{"compound": "Tl2LiAgIBrCl2", "space_group": "No. 25", "method": "BEEF-vdW", "remark": "doubtful", "directional harmonic mean hole mass ⟨1/m_h*⟩⁻¹ [m₀]": 0.589}
{"compound": "ilmenite-type CuVO3", "space_group": "No. 148", "system": "substitutional iridium impurity at the copper site (Ir_Cu), 1/8 substitution", "method": "DFT-r2SCAN", "net spin magnetic moment per cell [μB]": 2, "largest local magnetic moment (spin contribution) [μB]": 0.699}
{"compound": "TiVO4", "space_group": "P21/m", "system": "(010) surface, 7.3 Å film", "method": "DFT-HSE06", "largest local magnetic moment (spin contribution) [μB]": 1.510}
{"compound": "sigma-Ni2P2O7", "space_group": "P21/c", "system": "(010) surface, 4.9 Å film", "method": "DFT-r2SCAN", "remark": "not the ground state", "largest local magnetic moment (spin contribution) [μB]": 1.691}
{"compound": "Y8CoAg2", "space_group": "No. 12", "method": "WC", "formation energy from the elements [eV/atom]": -0.15}
{"compound": "CdZn5SeTe5", "space_group": "No. 156", "system": "neutral interstitial fluorine (F_i), 36-atom cell, chemical potentials of the pure elements", "method": "DFT-PBEsol", "formation energy [eV]": -1.87}
{"compound": "Sc2HfRu3", "space_group": "No. 123", "system": "neutral scandium vacancy (V_Sc), simulation box of 24 atoms", "method": "DFT-PBEsol", "DOS near E_F (about ±0.4 eV) [states/eV per atom]": 0.900}
{"compound": "PdIn", "space_group": "No. 221", "method": "r2SCAN+SOC", "DOS near E_F (about ±0.4 eV) [states/eV per atom]": 0.342}